DFT results

At the transition-state theory on HSE06-D3(BJ)//r²SCAN+rVV10 level, the reaction AlMe3 → AlC2H6* + CH3* (AlMe3 = trimethylaluminium) on amorphous SiO2 with 4.1 OH/nm² (10 Pa gas pressure, 1.45 nm² cell) (remark: r2SCAN+rVV10 missed its lab check on sticking probabilities; one patch of a glass that a learned potential made; the slab has a lower form; with estimated vibrations) shows a log10 of net reaction events per site per second at 150 °C, disregarding competing reactions of -21.5, a log10 of net reaction events per site per second at 250 °C, disregarding competing reactions of -17.6, a log10 of net reaction events per site per second at 350 °C, disregarding competing reactions of -14.9 and a log10 of net reaction events per site per second at 450 °C, disregarding competing reactions of -13.0.